First-principles data

| Crystal | System | Theory | Remark | Result |
|---|---|---|---|---|
| Q³ α-cristobalite SiO2(101) surface (4.9 SiOH nm⁻²) | band of the symmetric Hf-O stretch of O bonded to two Hf (mixed with the Hf-N stretch of N bonded to two C and Hf; Hf-O stretch of OH bonded to two Hf; one mode per cell) at the reacting site after the step Hf-O-H* + Hf(NMe2)4 → Hf-O-Hf(NMe2)3* + HNMe2 (earlier: HfCl4 binds at O-H and loses Cl as HCl, then H2O replaces the grafted group's Cl with OH, releasing HCl (three times)), cell area 1.6 nm² | rev-vdW-DF2 | the product may have lower forms | mean length of the bonds involved in the stretch 1.993 Å |
| adsorbate-free Si(001)-(2x1) | band of the symmetric B-H stretch of BH2 bonded to C and Si (one mode per cell) at the reacting site after the step BH3(g) → BH2* + H* (at the two atoms of one dimer (bare Si and bare C)), cell area 2.4 nm² | rev-vdW-DF2 | the product may have lower forms | mean length of the bonds involved in the stretch 1.206 Å |
| β-Si3N4(0001) covered with NH2 (6.0 nm⁻²) and NH (6.0 nm⁻²) | band of the Si-N stretch of NH2 bonded to Hf and Si (one mode per cell) at the reacting site after the step N-H* + Hf(NMe2)4 → N-Hf(NMe2)3* + HNMe2, cell area 1.5 nm² | rev-vdW-DF2 | the product may have lower forms | mean length of the bonds involved in the stretch 1.773 Å |
| amorphous InGaZnO4 surface model (OH coverage = 6.9 nm⁻²) | band of the Al-O stretch of OH bonded to Al (mixed with the Al-O stretch of O bonded to Al, Ga and Zn; the higher in wavenumber of 2 such; one mode per cell) at the reacting site after the step O-AlMe(OiPr)* + H2O → O-Al(OH)(OiPr)* + CH4 (earlier: AlMe2(OiPr) monomer binds at O-H and loses Me as CH4), cell area 1.2 nm² | r2SCAN+rVV10 | one small patch, and a learned potential made the glass; the product may have lower forms | mean length of the bonds involved in the stretch 1.704 Å; bond-projected interatomic force constant in Cartesian coordinates 23.3 eV/Å²; contrib. of named motion to band 50 % |
| fluorinated α-Al2O3(0001), with 15.3 bridging F per nm² | band of the antisymmetric Al-F stretch of F bonded to two Al (mixed with the Al-F stretch of F bonded to two Al; the higher in wavenumber of 2 such; 2 modes per cell), cell area 1.4 nm² | DFT-PBEsol | - | mean length of the bonds involved in the stretch 1.823 Å |
| aminated monoclinic HfO2(001) with 3.8 bridging NH2 and 3.8 bridging OH per square nanometre | band of the symmetric N-H stretch of NH2 bonded to two Hf (3 modes per cell) at the reacting site before the step N-H* + HfCl4 → N-HfCl3* + HCl, cell area 1.1 nm² | DFT-PBEsol | - | mean length of the bonds involved in the stretch 1.024 Å |